Simulation summary

Calculations on Sc<sub>Hf</sub>–V<sub>O</sub> in baddeleyite-type HfO<sub>2</sub> with r2SCAN yield a minimum energy found with respect to the nearest pair for charge +1 and defect–defect distance 4.87 Å of 0.51 eV and a minimum energy found with respect to the nearest pair for charge +1 and defect–defect distance 4.98 Å of 0.54 eV.